a-SiO$_2$ (4.1 OH/nm²), reaction [C6H4N3]* + Ru(tmm)(CO)3 → [C6H4N3]Ru(tmm)(CO)2* + CO (Ru(tmm)(CO)3 = tricarbonyl(trimethylenemethane)ruthenium) at a full inhibitor layer of benzotriazole (bound by benzotriazole + OH* → C6H4N3* + H2O; 2.1 per nm²), supercell area of 1.45 nm² by HSE06-D3(BJ)//r2SCAN+rVV10 (remark: not checked against measurements; from a constrained structure, not a true saddle; one patch of a glass that a learned potential made; the slab has a lower form; the true top may be higher) → transition-state energy relative to the separated reactants 0.39 eV, activation energy E$_a$ referenced to the adsorbed state 1.23 eV
pristine (100) surface of TiN, reaction [CH3O]* + Ru(EtCp)2 → EtCp* + [CH3O]Ru(EtCp) (Ru(EtCp)2 = bis(ethylcyclopentadienyl)ruthenium) at a full inhibitor layer of trimethoxy(propyl)silane (bound by Si(nPr)(OMe)3 → SiC5H13O2* + CH3O*; 1.7 per nm²), less one molecule per cell,, supercell area of 1.78 nm² by rev-vdW-DF2//r2SCAN+rVV10 (remark: not checked against measurements; an unconfirmed saddle; its electronic state is in doubt) → transition-state energy relative to the separated reactants 1.60 eV, activation energy E$_a$ referenced to the adsorbed state 2.43 eV